With DFT (PBE), we obtain for hexagonal Ta$_{2}$N in P$\bar{3}$1m ([0001] axis strained uniaxially by -1.2%) an average transverse strain of 0.393 %.

Calculations on Sc2GaAlO6 in P-6m2 (-1.6% uniaxial strain along [0001]) with DFT (PBEsol) yield an average transverse strain of 0.514 %.

With DFT (r2SCAN), we obtain for Ruddlesden-Popper Sr$_{2}$ZrO$_{4}$ ([110] axis strained uniaxially by +1%) an average transverse strain of -0.286 %.

With DFT (PBE), we obtain for rhombohedral Ga$_{5}$N$_{2}$P$_{2}$As in R3m ([0001] axis strained uniaxially by +1%) an average transverse strain of -0.214 %.